First-principles data

## MoAl5 intermetallic (P6322), (10-10)-oriented surface, 8.5 Å thick
PBE results
density of states within about 0.2 eV of the Fermi level: 0.526 states/eV per atom

## ordered Sb2Se0.5Te2.5 (C2/m)
PET-OMat-S+D3(BJ) (machine-learned potential) results
bulk modulus: 32 GPa

## tantalum(V) nitride (Ta3N5), film with its surfaces parallel to the (001) planes, t ≈ 10 Å, outermost Ta atoms replaced with Nb
PBE results
ionization potential: 4.57 eV

## alpha-NiS (P63/mmc), (11-20) surface, 5.1 Å film
r2SCAN results
density of states within about 0.4 eV of the Fermi level: 0.716 states/eV per atom

## Mo4Se3Te5 (Cm)
rVV10 results
lattice constant a: 28.48 Å
lattice constant b: 3.507 Å
lattice constant c: 6.067 Å
β of the conventional cell: 101.5 °

## iridium palladium nickel germanide IrPd2NiGe2 (P21/m), (010)-oriented surface, 5.7 Å thick
r2SCAN results
work function: 4.87 eV

## SrPbHfTiO6 (Pmmm)
PBEsol results
formation energy: -2.90 eV per atom

## magnesium platinum oxide MgPtO2 (R-3m)
optB88-vdW results
density of states within about 0.4 eV of the Fermi level: 0.730 states/eV per atom

## germanium(IV) sulfide (GeS2) (P3221), (10-10)-oriented surface, 11.5 Å thick
r2SCAN results
electron affinity: 4.14 eV

## Li3Al2 intermetallic (R-3m)
PBEsol results
formation energy: -0.18 eV per atom

## GaAlN2 (Pmc21), Ge substituting for Ga, 1 in 8
PBE results
lattice constant a: 3.186 Å
lattice constant b: 5.500 Å
lattice constant c: 5.174 Å
mean distance from the doped site to its 4 nearest neighbours: 1.948 Å
change in volume per atom: 1.266 %

## Sn3S2Se4 (Cm), substitutional I impurity at the S site (IS) (site 1 of 2), 1/6 substitution
rev-vdW-DF2 results
computed widest gap near the Fermi level: 0.375 eV
computed gap between filled and empty levels: 0.000 eV